Computed values

Q: What does SevenNet-0 (machine-learned potential) give for a Sr-for-Ca substitution in CaAg2Sn [Pmmn] (1 in 8)?
A: The energy of substitution is 0.21 eV.